r²SCAN+rVV10 predicts that diamond(100)-(2×1), with one H on each dimer atom, after replacing 11.9 H per nm² by F (1.01 nm² cell) (remark: from a provisional projection) has a F-C ICOHP (avg.), added F attached to 1 C of -12.52 eV and a mean fluorine–carbon bond order (ICOBI) for added fluorine bound to 1 C of 0.90.